LDA gives BaDy2CuO5 (Pnma) a high-frequency dielectric constant of 8.79.
r²SCAN+rVV10 predicts that Bi1 Cs1 Ge1 S4 (P2₁/c, No. 14) has a heat of formation of -0.79 eV/atom.
r²SCANh gives Cl1 Na3 O4 W1 (P4/nmm, No. 129) (structure from r2SCAN relaxation) a theoretical energy gap of 6.12 eV.
PBE0 predicts that gamma-InSe (R3m) has a unit cell dimension a of 4.037 Å and a c-axis length of 27.464 Å. Measurements on it find a = 4.001 Å (γ, single crystal).